DFT results

compound, space group, method, calculated band gap [eV], experimental value
Mg3SeS2, Immm, DFT-HSE06, 3.24, -
Sn2P2Se6, "P21/c, No. 14", DFT-HSE06, 1.71, band gap 1.73 eV (single crystal)
Ag2CdGeSe4, "Pc, No. 7", DFT-HSE06, 1.27, -
Na2ZnGe, "Cmcm, No. 63", DFT-r2SCAN, 0.00, -
HgZn2Te3, "Cc, No. 9", DFT-HSE06, 1.44, -
AgIn3As2Te2, "P-4m2, No. 115", HSEsol, 0.40, -
Ca5(BO3)3F, "Cm, No. 8", r2SCANh, 5.78, -
GeAs2, "Pbam, No. 55", r2SCAN+rVV10, 0.94, band gap 1.06 eV (orthorhombic GeAs2 type)